Simulation summary

Task: estimate the GW (G0W0 from PBEsol) result for PtSnWS6 (C2).
Answer: calculated E_g 0.64 eV

Q: What does r2SCAN give for the Ru(Fe) defect in Fe2PdNi (I4/mmm) (1 in 16)?
A: The near-Fermi-level density of states (DOS, window half-width ≈ 0.4 eV) is 0.583 states/eV per atom, the spin polarisation of the electronic states near the Fermi level is -47.81 %, the total spin moment per cell is 53.36 μ_B and the maximum atom-resolved spin moment is 3.052 μ_B.

Q: What does r2SCAN give for NiAl6 (P-1) (remark: doubtful: the k-mesh, or the interpolation on it, may be too coarse)?
A: The lattice constant a is 2.737 Å, the b is 5.355 Å and the cell length c is 7.683 Å.

Task: estimate the PBEsol result for the (100) surface of MgZr (P4/nmm) (9.2 Å film).
Answer: near-Fermi-level density of states (DOS, window half-width ≈ 0.2 eV) 1.056 states/eV per atom